{"compound": "BiY2O2", "space_group": "I4/mmm", "system": "+1.5% (001) biaxial strain, out-of-plane dimension fixed", "method": "PET-OMAD-S (machine-learned potential)", "E_strain [meV atom⁻¹]": 5.792, "⟨σ∥⟩ (tension positive) [GPa]": 2.964}
{"compound": "Co4HfZrNi4", "space_group": "Cmmm", "method": "DFT-PBEsol", "V/N [Å³ per atom]": 13}
{"compound": "β-ZnNi", "space_group": "Pm-3m", "method": "DFT-PBEsol", "D(E) averaged from about 0.2 eV below to about 0.2 eV above EF [states/eV per atom]": 0.575, "average electron speed at the Fermi level [10⁵ m/s]": 4.549}
{"compound": "Zr3SiO8", "space_group": "C2/m", "method": "mBJ", "hole conductivity effective mass (directional harmonic mean) [m_0]": 3.073}
{"compound": "Cr4KCsAs4", "space_group": "C2/m", "system": "at p = 4 GPa", "method": "LAK", "D(E) averaged from about 0.2 eV below to about 0.2 eV above EF [states/eV per atom]": 0.306}
{"compound": "fluorite-type SiO2", "space_group": "Fm-3m", "method": "DFT-PBE", "static dielectric constant ε0": 47, "experiment": "SiO2 (amorphous, fused quartz): static permittivity = 3.9 (at 1 MHz)"}
{"compound": "Cs3Mn2CrF12", "space_group": "Amm2", "method": "DFT-r2SCAN", "remark": "doubtful: it includes the strain energy of another functional's geometry", "formation enthalpy [eV/atom]": -3.0}
{"compound": "Hf2SSe3", "space_group": "P3m1", "system": "(0001) in-plane biaxial strain of -1.5%", "method": "MACE-MPA-0+D3(BJ) (machine-learned potential)", "remark": "without LO-TO splitting", "ω_max(Γ) [1/cm]": 315}